DFT results

| Crystal | Symmetry | Case | Functional | Result |
|---|---|---|---|---|
| Y2Pt3PdGa2 | P3m1, trigonal | - | PBEsol+DMFT | max. long-lived d moment (PM state) 0.015 μ_B; largest instantaneous d-shell magnetic moment 0.734 μ_B; quasiparticle mass renormalization 1.002 |
| AgCuF6 | P312 | - | PBEsol+DMFT | max. long-lived d moment (PM state) 0.274 μ_B; largest instantaneous d-shell magnetic moment 0.963 μ_B |
| AgFeSnSe4 | Imma | -1% biaxial strain in the (001) plane | PBEsol+DMFT | max. long-lived d moment (PM state) 0.935 μ_B; largest instantaneous d-shell magnetic moment 1.766 μ_B; quasiparticle mass renormalization 1.862 |
| Al4Co5 | I4/mmm, tetragonal | on the lattice of Fe4Co5 | PBEsol+DMFT | max. long-lived d moment (PM state) 0.506 μ_B; largest instantaneous d-shell magnetic moment 1.469 μ_B; quasiparticle mass renormalization 1.974 |
| K2FeRuO6 | R3m, rhombohedral | -1.5% uniaxial strain along [0001], other dimensions held | PBEsol+DMFT | max. long-lived d moment (PM state) 1.656 μ_B; largest instantaneous d-shell magnetic moment 2.269 μ_B |
| PrTiGe | P4/nmm, tetragonal | +0.8% biaxial strain in the (100) plane | PBEsol+DMFT | max. long-lived d moment (PM state) 0.348 μ_B; largest instantaneous d-shell magnetic moment 1.653 μ_B; quasiparticle mass renormalization 1.208 |
| Cr6CoNi | P-6m2 | - | PBEsol+DMFT | max. long-lived d moment (PM state) 0.376 μ_B; largest instantaneous d-shell magnetic moment 2.049 μ_B; quasiparticle mass renormalization 1.390 |
| TaNb2WC4 | R3m, rhombohedral | - | PBEsol+DMFT | max. long-lived d moment (PM state) 0.035 μ_B; largest instantaneous d-shell magnetic moment 1.659 μ_B; quasiparticle mass renormalization 1.031 |
| Fe3Co3PdNi5 | Pmm2, orthorhombic | at 12 GPa | PBEsol+DMFT | max. long-lived d moment (PM state) 2.399 μ_B; largest instantaneous d-shell magnetic moment 2.665 μ_B |
| CoIr6Al | P4/mmm, tetragonal | on the lattice of CoCu6Al | PBEsol+DMFT | max. long-lived d moment (PM state) 0.213 μ_B; largest instantaneous d-shell magnetic moment 1.428 μ_B; quasiparticle mass renormalization 1.138 |
| LiSr2CuO4 | P4/mmm, tetragonal | on the lattice of LiSr2AgO4 | PBEsol+DMFT | max. long-lived d moment (PM state) 0.020 μ_B; largest instantaneous d-shell magnetic moment 0.804 μ_B |
| Fe4Pt3Pd2 | C2/m, monoclinic | - | PBEsol+DMFT | max. long-lived d moment (PM state) 2.683 μ_B; largest instantaneous d-shell magnetic moment 2.872 μ_B |
| 1T-NbSe2 | P-3m1 | +4.5% shear strain between [0001] and [11-20] | PBEsol+DMFT | max. long-lived d moment (PM state) 0.171 μ_B; largest instantaneous d-shell magnetic moment 1.707 μ_B; quasiparticle mass renormalization 1.120 |
| MoPt3 | Pm-3m, cubic | +0.75% biaxial strain in the (001) plane | PBEsol+DMFT | max. long-lived d moment (PM state) 0.797 μ_B; largest instantaneous d-shell magnetic moment 1.974 μ_B; quasiparticle mass renormalization 1.390 |
| Sr3MoSe6 | C2/m, monoclinic | - | PBEsol+DMFT | max. long-lived d moment (PM state) 1.517 μ_B; largest instantaneous d-shell magnetic moment 2.227 μ_B |
| CrMnAs2 | Pmn21, orthorhombic | -0.5% biaxial strain in the (100) plane | PBEsol+DMFT | max. long-lived d moment (PM state) 1.730 μ_B; largest instantaneous d-shell magnetic moment 2.485 μ_B |